First-principles data

1. Fe2Ga3 in P-3m1: MACE-MPA-0 (machine-learned potential) bulk modulus 108 GPa
2. Cd4Hg6TeS3Se6 in Pm: Stillinger-Weber (force field) bulk modulus 54 GPa
3. Ba2CoLiN in P4/mmm: PET-OMat-S (machine-learned potential) bulk modulus 48 GPa
4. WPt3 in R-3m: HISS bulk modulus 299 GPa
5. RhAg3Cu4 in I4/mmm: PBEsol bulk modulus 156 GPa
6. VCrPt6 in P4/mmm: HSE06 bulk modulus 219 GPa
7. CoFeBi2O8 in Cmmm: SevenNet-l3i5 (machine-learned potential) bulk modulus 132 GPa
8. AlPO2Se2 in P1: HSE06 bulk modulus 25 GPa